Calculated properties

Crystal	Case	Method	Mean tin–phosphoryl oxygen bond length [angstrom]	Sn–O(H) bond length (avg.) [angstrom]	Average Sn–OH₂ bond length [angstrom]	nHB donated to outer-shell waters	Number of H-bonds accepted from outer-shell waters
aqueous [Sn(H2PO4)(OH)3(H2O)2]	octahedral, singlet, ligand bound by 1 phosphoryl O, protonated at phosphoryl O ×2; ligand, in any protonation state: phosphate	B3LYP-D4/C-PCM with 12 explicit outer waters	2.105	2.049	2.153	7	7